Al(CH3) on NiAl(110), Al/Ni-terminated, precovered with Al(CH3) at 5.3 nm⁻², 0.94 nm² cell by RPBE//rev-vdW-DF2 (remark: the same calculation in rev-vdW-DF2 missed its lab check on clean surfaces) => formation energy relative to Al(s), CH4(g) and H2(g) 0.19 eV, shift in adsorption energy vs. the clean surface (positive if weaker) 0.24 eV
gas-phase formation of SiHF2CH3 and CH4 from SiHF(CH3)2 and HF by protonolysis by r²SCAN-D4//ωB97X-D3(BJ) => reaction enthalpy ΔHr (298 K) -156.5 kJ mol⁻¹
PtSi (Pnma), MnP-type structure, axes b < a < c, in tension along [001], other stresses relaxed by r2SCAN (remark: in r2SCAN the structure is unstable, or nearly so, even before it's strained) => length of the most stretched Pt–Pt bond at 0% tensile strain 2.931 Å, length of the most stretched Pt–Pt bond at 1% tensile strain 2.947 Å, length of the most stretched Pt–Pt bond at 2.5% tensile strain 2.972 Å, length of the most stretched Pt–Pt bond at 5% tensile strain 3.016 Å, length of the most stretched Pt–Pt bond at 7.5% tensile strain 3.062 Å, length of the most stretched Pt–Pt bond at 10% tensile strain 3.113 Å
cubic diamond (carbon), H-As pair (H_i–As_C), net spin 0 μB at charge +2 and 1 μB at charge +1 by r2SCAN (remark: the pair isn't bound at some charges; such energies were too low in their lab check) => vertical photoluminescence energy for electron capture at charge +2 2.91 eV, vertical photoionisation energy for hole release from charge state +2 1.45 eV
gaseous Ru(CO)3(tBu-dad), name: tricarbonyl(1,4-di-tert-butyl-1,4-diazabutadiene)ruthenium by G0W0@ωB97X-D3(BJ)//ωB97X-D3(BJ) (remark: not checked against measurements) => binding energy of occupied level 19, counted from the highest, with levels of like energy grouped 15.3 eV, binding energy of occupied level 20, counted from the highest, with levels of like energy grouped 15.6 eV, binding energy of occupied level 21, counted from the highest, with levels of like energy grouped 16.0 eV, binding energy of occupied level 22, counted from the highest, with levels of like energy grouped 16.2 eV, binding energy of occupied level 23, counted from the highest, with levels of like energy grouped 17.0 eV, binding energy of occupied level 24, counted from the highest, with levels of like energy grouped 17.0 eV
a Si vacancy near the interface of nitrided SiO2 on the polar faces of 4H-SiC, 3.2 Å into the 4H-SiC from interface 1, the Si face, (0001), of 4H-SiC against nitrided SiO2 by TASK (remark: one site in one model; a metastable level in HSE06; the defect moves or rebonds away from this site; a broken-symmetry spin state; the same calculation in HSE06 missed its lab check) => position of the 0/-1 charge transition level relative to the valence-band maximum of 4H-SiC 1.09 eV
Ge–O bond cleavage in GeCl(OH)2-OGeH3 (a cluster model of GeO2) by H3PO4 in aqueous solution, 3 further explicit waters, etchant at 1 mol/L, associative path by ωB97M-V/SMD//B3LYP-D4 (remark: this method missed its lab check) => free energy of intermediate 1 (adduct) at 25 °C with respect to the separated reactants 5.6 kJ mol⁻¹
trimolybdenum silicide (Mo3Si) (Pm-3n, #223), Mn diffusing by the vacancy mechanism, on Mo's site, paired with a vacancy of Mo by RPBE on r²SCAN geometries => magnetic moment of Mn at the transition state 1.18 μB
free-standing Hf0.5Zr0.5O2 slab (parent phase: antipolar orthorhombic Pbca, orientation: (100), cation layers: 6), indexed on a 10.0 × 5.2 × 5.1 Å cell, Hf and Zr in alternate planes, with 2 HF taken up on each face per 27 Å² cell by one-shot HSE06 on r²SCAN+rVV10 orbitals and geometries (remark: not checked against measurements; sensitive to the arrangement of H; the k-mesh can miss a band edge) => electron affinity from the bulk CBM, averaged over both surfaces 3.10 eV
amorphous-phase Ga2O3, O atom (bonded to 3 Ga at 1.89 to 1.94 Å), defect-free, quenched sample 6 by r2SCAN (remark: such values missed their lab check; a learned potential made the glass) => ¹⁷O C_Q 5.84 MHz, ηQ 0.62
near-interface Ge vacancy in pseudomorphic Ge on Si(001), 5.1 Å into the Ge from interface 1, at a site bonded to 4 Ge by HSE06 (remark: one site in one model; shallow levels aren't counted) => q(EF = E_VBM), Ge 0.00 e, stable charge q with the Fermi energy at the bottom of the Ge conduction band -2 e
amorphous In-Ga-O with In:Ga = 1:5, O atom (bonded to 3 Ga at 1.86 to 2.01 Å), defect-free, quenched sample 7 by r2SCAN (remark: such values missed their lab check; a learned potential made the glass) => ¹⁷O C_Q 6.58 MHz, ηQ 0.70
amorphous Y2O3 with one added Mo atom, charge +2, Fermi level at mid-gap, mean over cells' lowest sites by r2SCAN (remark: not checked against measurements; a learned potential made the glass; an electronic state is unsure; the glass settled further in some cells) => solution energy with respect to elemental bulk Mo 1.38 eV, solution energy with a gas-phase Mo atom as reference -4.23 eV
amorphous InGaZnO4 with 6.9 OH per nm², band of the O-H stretch of hydrogen-bonded OH bonded to two Zn (one mode per cell) at the reacting site after the step O-H* + O-ZnEt* → (O)2Zn* + C2H6 (earlier: ZnEt2 binds at O-H and loses Et as C2H6), 1.2 nm² cell by PBEsol (remark: such values missed their lab check in r2SCAN+rVV10; one small patch, and a learned potential made the glass; the product may have lower forms) => harm. freq. 3425 cm⁻¹
a 6-layer stack of BN in Ab Bc Ab Bc Ca Bc stacking, sites lettered from the bottom, anions in capitals by r²SCAN+rVV10 (remark: not checked against measurements) => average electrostatic potential at the atoms of layer 2 relative to those of layer 1 (layers numbered from the bottom) 139.2 mV, transferred electron density Δn from layer 1 (lower) to layer 2 (upper) -3.30 ×10¹² cm⁻², average electrostatic potential at the atoms of layer 3 relative to those of layer 2 (layers numbered from the bottom) -114.5 mV, transferred electron density Δn from layer 2 (lower) to layer 3 (upper) 3.27 ×10¹² cm⁻², average electrostatic potential at the atoms of layer 4 relative to those of layer 3 (layers numbered from the bottom) 121.5 mV, transferred electron density Δn from layer 3 (lower) to layer 4 (upper) -3.28 ×10¹² cm⁻²
CuAu-I ordered InGaAs2 (P-4m2), In on As's site, an ordered alloy, in its lowest form at each charge by DD-r²SCAN (remark: the spin is unsure; one charge would lose its carrier to a band; not checked against measurements) => ε(2+/+) − Ev -0.01 eV, ∂(ε(+2/+1) − E_VBM)/∂P -29 meV/GPa, pressure coefficient of EC − ε(+2/+1) 129 meV/GPa
gallium(III) arsenide (GaAs), Fe-for-Ga substitution by DD-RSH-CAM (remark: unreliable, as a larger cell changes the relaxation energy greatly; this method missed its lab check on levels) => Franck-Condon shift dFC for capture of an electron by a center of charge 0 0.11 eV
amorphous In-Ga-O with In:Ga = 2:1, O atom (bonded to 2 In and 1 Ga; 3.78 Å from the defect) at an O vacancy (charge 0; the missing O was bonded to 3 In; nearest metals In at 1.7 Å, In at 2.0 Å, In at 2.2 Å, In at 3.2 Å and In at 3.3 Å) by LAK on r²SCAN geometries (remark: such values missed their lab check; a learned potential made the glass) => ¹⁷O C_Q 4.61 MHz
bare (0001)-oriented cobalt surface, O atom (bonded to C, and to Co of the surface; one of 2 alike) of intact adsorbed tricarbonyl(1,3-cyclohexadiene)ruthenium, coverage 1.19 per nm² by r²SCAN on r²SCAN+rVV10 geometries => net Bader charge of the oxygen atom in the ground state -1.15 e, QTAIM charge of O in the presence of the core hole, including the hole's charge -0.77 e, increase in the adsorbate's Bader electron population with the core hole (an overestimate of the charge transfer) 0.88
diamond-cubic Ge (Fd-3m), W on Ge's site, at the measured lattice, charge -1, spin 1/2, about D2d symmetry, nucleus: Ge with 4 Ge at 2.45 Å, 4.01 Å from the atom with the most spin, mean of 4 alike by r²SCAN on HSE06 geometries => Voronoi spin population of the atom 0.021 electrons
the aqueous cleavage of the Si-Sb bond of SiF3-SbH2 (a cluster model of antimony-doped silicon) by F⁻, 3 further explicit waters, etchant at 1 mol/L, associative path by ωB97M-V/SMD//B3LYP-D4 (remark: this method missed its lab check; the change with temperature is unreliable; rough, as its top isn't a saddle) => activation free energy at 80 °C (largest rise from the reactants or any earlier minimum) 44.3 kJ mol⁻¹, log10 of the Eyring rate constant per bond (s⁻¹) at 80 °C and 1 M etchant 6.3
4H-silicon carbide, F-Cl pair (F_i–Cl_C), on the hexagonal site of C, net spin 1 μB at charge +1 and 0 μB at charge 0 by r2SCAN (remark: depends on the cell's size; such barriers missed their lab check, and real ones can be far lower) => classical electron trapping barrier from configuration-coordinate potential energy curves, defect charge +1 before capture 0.13 eV, non-radiative electron-capture barrier by Marcus theory, starting from charge state +1 0.04 eV
intermediate in the aqueous cleavage of the Si-Si bond of Si(OH)3-SiH2CH3 (a cluster model of carbon-doped silicon) by HF2⁻, 3 further explicit waters, etchant at 1 mol/L, associative path; at this point: adduct by ωB97M-V/SMD//B3LYP-D4 => Wiberg bond index of the Si–Si bond to the leaving group 0.88, IAO net charge q(Si) of the central atom 1.52 e, IAO atomic charge on the departing Si atom 0.53 e, Si-F WBO (newly formed bond) 0.42
Ru substituting for Si at the (131) twin boundary in C54 TiSi2, 2.74 solute atoms per nm², with a the shortest axis and c the longest by LAK + Landauer transport (remark: the same calculation in r2SCAN missed its lab check on pure metals' clean boundaries; the solute changed the boundary's structure; may not be converged) => RA_doped − RA_clean 0.090 fΩ m², Sharvin-corrected specific resistance 2.00 fΩ m², mean electron reflectivity 55.7 %, conductance per area from the Landauer formula 0.2784 ×10¹⁵ S/m²